Simulation summary

Within DFT-r2SCAN, Al₄Ge₂La₃ in C2/m, #12 is found to have a CIELAB lightness of 74, an a* of 3, a b* of 3 and a metric chroma C*ab of 4.
Within DFT-r2SCAN, IrLa₂Pt₃Si₄ in P4̄m2, #115 is found to have a real permittivity ε′ at 633 nm of 3.3 and an imaginary part of the relative permittivity at 633 nm of 15.